Calculated properties

formula, system, theory, remark, result
pristine ruthenium (0001) substrate, "surface Ru atom (bonded to 9 Ru, and to N of the adsorbate; level with the adsorbate-free surface's top heavy atom; one of 2 alike) beside intact adsorbed N2H4, adsorbate coverage of 0.99 per nm²", r²SCAN ΔSCF on r²SCAN+rVV10 geometries, -, "core-level Ru 3d5/2 binding energy (from the Fermi level, calibrated to one measured line) 279.82 eV; core-level Ru 3d5/2 binding-energy shift (relative to the substrate's own line) -0.17 eV; initial-state part of the Ru 3d5/2 shift (relative to the substrate's own line) -0.16 eV; final-state (screening) part of the Ru 3d5/2 shift (relative to the substrate's own line) -0.01 eV"
bare (110) face of RuAl, "surface Ru atom (bonded to H, 6 Al and 4 Ru; level with the adsorbate-free surface's top heavy atom) beside reacted SiHCl3 (split into Cl2Si (on Ru), H (on Ru) and Cl (on Al and Ru)), adsorbate coverage of 1.00 per nm²", PBEsol ΔSCF on r²SCAN+rVV10 geometries, "its lab check passed, but had no case like this; its calibration, in a metal, may not carry over; other products may be lower", "core-level Ru 3d5/2 binding energy (from the Fermi level, calibrated to one measured line) 278.62 eV"